DFT results

compound	space group	system	functional	q$_{Bader}$(Ir) [e]	magnetic moment on the Ir atom [μB]	shortest iridium-carbon distance [angstrom]
TiC	Fm-3m	Ir on Ti's site	r²SCAN	0.61	0	2.18